Computed values

We ran r2SCAN+rVV10 on a niobium dioxide(0 0 1) slab [P21/c, No. 14] and found that its surface energy is 1.47 J/m².
We ran r²SCAN on a CaBeGe(10-11) slab [P-6m2, No. 187] and found that its surface energy is 1.09 J/m².